Simulation summary

Calculations on MgNbRuAl (space group F-43m, #216) with PET-OMat-S (machine-learned potential) yield a mean atomic volume of 15.8 A^3/atom. With PET-OMAD-S (machine-learned potential), we obtain for La4As2SbBi (space group P2/m, #10) a formation enthalpy of -1.17 eV per atom. With MACE-MPA-0 (machine-learned potential), we obtain for TaTi3C2Si2 (space group Pmm2, #25) (at 3 GPa) a mean atomic volume of 13.4 A^3/atom. With HSE06 hybrid DFT, we obtain for wolframite-type scandium tantalate (space group P2/c, #13) (+1.2% uniaxial strain along [010]) a theoretical band-gap energy of 5.77 eV. Calculations on ScAl3P4S12Se4 (space group P1) with SevenNet-0+D3(BJ) (machine-learned potential) yield a mean atomic volume of 22.4 A^3/atom. Calculations on COTe (space group R3m, #160) (-1% uniaxial strain along [11-20]) with rVV10 (remark: doubtful) yield a directional harmonic mean hole mass ⟨1/mh*⟩⁻¹ of 1.380 m₀. With SevenNet-0 (machine-learned potential), we obtain for CePtSi (space group P63/mmc) a min. optical phonon freq. at Γ (imag. as negative) of 41.60 cm-1. With DFT (PBEsol), we obtain for Cs2TaBr6 (space group P-3m1, #164) a formation enthalpy of -1.46 eV per atom.